Computed values

Crystal & Space group & Case & Functional & Computed band gap E_g [eV] \\
\hline
In4Al4NAs7 & R3m, No. 160 & at 1 GPa & HISS & 0.4 \\
TaNb2S6H3 & Cm, No. 8 & - & rVV10 & 1.7 \\
Hf2GaO & R3m, No. 160 & on the lattice of Ti2GaO & DFT-r2SCAN & 0.0 \\
ZrIr2Ga & I4/mmm, No. 139 & on the lattice of TiIr2Ga & HSE12s & 0.0 \\
NaGaTe2 & P-3m1, No. 164 & on the lattice of NaInTe2 & PBEsol+D3(BJ)+SOC & 0.0 \\
Ba3HfTi2O9 & P-3m1 & - & DFT (LDA) & 2.1 \\
NaBeSb & P-6m2, No. 187 & - & DFT-HSE06 & 0.5 \\
CsAgI2 & P4/nmm, No. 129 & - & TASK & 2.4 \\